First-principles data

Formula, System, Theory, Remark, QTAIM charge of the W atom with the defect in the +6 charge state [e], QTAIM charge of the W atom with the defect in the +5 charge state [e], QTAIM charge of the W atom with the defect in the +3 charge state [e], QTAIM charge of the W atom with the defect in the +2 charge state [e]
rhombohedral BaTiO₃, interstitial W (Wᵢ), r²SCAN, the guest may have taken a host atom's site; this charge state isn't settled, 3.11, 3.11, 2.65, 2.49